DFT results

Within r2SCAN+U+rVV10, Cl$_{6}$MnNa$_{2}$Pb (R3, no. 146) is found to have a separation of the two highest valence bands in the VBM spin channel of 0.12 eV.
Within r2SCAN+U, Ni3O4 (C2/m) is found to have a d ln M/d ln V of 0.33 and a bulk modulus of 162 GPa.
Within r2SCAN+rVV10, K3Tl3CaBr8 (R-3m) is found to have an average volume of potassium atoms by Bader partitioning of 21.9 Å³, an average volume of thallium atoms by Bader partitioning of 33.3 Å³, an average volume of calcium atoms by Bader partitioning of 13.9 Å³ and an average volume of bromine atoms by Bader partitioning of 42.4 Å³.
Ta$_{6}$Ti$_{2}$W (P$\bar{3}$m1, no. 164) was studied in r2SCAN meta-GGA, where its closest Ta–Ta contact distance equals 2.79 Å, its shortest Ta–W bond length equals 2.81 Å and its shortest Ti–Ta bond length equals 2.81 Å.
Zr6IrSn2 (P-62m) was studied in r2SCAN meta-GGA, where its density of states at the Fermi energy equals 0.93 per eV per atom.
Pd3CuAl (Cmcm) was studied in r2SCAN meta-GGA, where its EFG V$_{zz}$ (Cu) equals -1.01 ×10²¹ V/m², its quadrupole asymmetry parameter for copper equals 0.08, its magnitude of the Cu quadrupole coupling constant equals 5.35 MHz, its Cu NQR frequency ν$_{NQR}$ (highest line) equals 2.68 MHz, its EFG V$_{zz}$ (Al) equals -0.26 ×10²¹ V/m² and its quadrupole asymmetry parameter for aluminum equals 0.17.
Within r2SCAN+rVV10, C8H6CrO3 (P21/c) is found to have a magnetic moment per atom of 0.00 μ_B/atom.
Within r2SCAN meta-GGA, Ga$_{3}$GeZr$_{4}$ (Pmm2, no. 25) is found to have an absorption cross section per unit volume of a small sphere in water from 400 to 700 nm of 14 μm²/μm³ and an absorption cross section per unit volume of a small sphere in water from 700 to 1350 nm of 6.5 μm²/μm³.